DFT results

Mg2V3S5 (space group C2/m, No. 12) by HSE06 → theoretical direct band gap 3.24 eV